Crystal & System & Method & Average Ir–C bond length [Å] & Mean bridged Ir-Ir distance [Å] & Shortest intermolecular d(O···H) [Å] & Shortest intermolecular d(C···H) [Å] & Shortest intermolecular d(O···C) [Å] & Shortest intermolecular d(Ir···C) [Å] \\
\hline
solid Ir2(C14H18)(CO)4 (C14H18 has SMILES CC1=C(C)C2=C(C)C(C)=C(C)C2=C1C) & crystalline molecular solid, P21/c symmetry, primitive-cell Z = 4 & rev-vdW-DF2 & 2.220 & 2.958 & 2.39 & 2.71 & 3.04 & 4.00 \\